DFT results

HSE run on CuZnAs (space group P63mc) finished: shear modulus (Hill average) = 31.52 GPa, Young's modulus (Hill average) = 82.91 GPa, elastic constant C11 = 155.8 GPa, elastic constant C12 = 77.89 GPa, elastic constant C13 = 33.76 GPa, elastic constant C33 = 102.4 GPa
rVV10 run on Hf2SnS4Se2 (space group P-3m1), +5.4% shear strain between [0001] and [1-100] finished: energy relative to the unstrained cell = 1.433 meV/atom, shear stress = 0.321 GPa